DFT results

At the r2SCAN+rVV10 level, a free-standing (101) film of 6 cation layers cut from tetragonal (P42/nmc) Hf0.5Zr0.5O2 (indexed on a 3.6 × 3.6 × 5.2 Å cell, Hf and Zr in alternate planes, bare, doped with 1 Ce for Hf per 45 Å² cell, dopants in the second cation layer) (remark: not checked against measurements) shows a doping energy per Ce atom, fluorite CeO2 source and m-HfO2 sink of 0.347 eV per Ce and a change in vacuum-level discontinuity on dopant incorporation (surface near the dopants minus remote surface) of -0.03 eV. At the r2SCAN+rVV10 level, I41/amd TiO2 (anatase) as a freestanding (101) slab 6 cation layers thick (unterminated 2×1 slab cell, 39 Å², 1 Ce replacing Ti, dopants in the middle of the slab) (remark: not checked against measurements) shows a solution energy (taking up fluorite CeO2 and giving off rutile TiO2) of 2.111 eV per Ce and a magnitude of the doping-induced change in the vacuum-level step of 0.03 eV.